{"formula": "cubic NiGe2", "sg": "Fm-3m, #225", "case": "(110) slab, spin-restricted", "xc": "r²SCAN", "workfunction [eV]": 4.67}